DFT results

Crystal & Space group & System & Method & Work function [eV] \\
\hline
MgB & R-3m & (10-11) surface, ending in B over B & r²SCAN & 4.20 \\
intermetallic YV$_{2}$Al$_{20}$ (110) surface & Fd$\bar{3}$m, no. 227 & 4.5 Al (out of 5 Al) termination above 2 Al & r²SCAN & 4.12 \\
BiNi$_{2}$SnO$_{6}$ (bismuth nickel tin oxide) & R3, no. 146 & (10$\bar{1}$1) surface plane, half a plane of Bi termination above O & r²SCAN & 4.68 \\
intermetallic Ti$_{2}$VIr (011) surface & Ama2, no. 40 & Ti$_{2}$Ir termination above V & r²SCAN & 4.26 \\
Ho2Al & Pnma & (100) surface, ending in Ho over Ho and Al & r²SCAN & 2.88 \\
ordered Zr$_{0.125}$Ti$_{0.875}$N (100) surface & Fm$\bar{3}$m, no. 225 & ZrTi$_{3}$N$_{4}$ termination above Ti$_{4}$N$_{4}$ & r²SCAN & 2.45 \\
intermetallic La$_{2}$PtCuSn$_{4}$ (100) surface & Amm2, no. 38 & LaCuSn$_{2}$ termination above LaPtSn$_{2}$ & r²SCAN & 3.98 \\
intermetallic Zr$_{4}$RhIr (110) surface & I422, no. 97 & half a plane of Zr termination above Zr & r²SCAN & 3.41 \\
intermetallic Mg$_{3}$RuPd$_{2}$Sn$_{3}$ (11$\bar{2}$0) surface & P$\bar{6}$2m, no. 189 & half a plane of Sn termination above 2 Mg & r²SCAN & 3.71 \\
intermetallic TiMnPd$_{6}$ (001) surface & P4/mmm, no. 123 & 2 Pd termination above TiPd & r²SCAN & 4.64 \\
L21 Pd$_{2}$TiIn (111) surface & - & half a plane of Pd termination above Ti & r²SCAN & 4.18 \\
intermetallic TiPd$_{6}$In (101) surface & P4/mmm, no. 123 & PdIn termination above 2 Pd & r²SCAN & 4.24 \\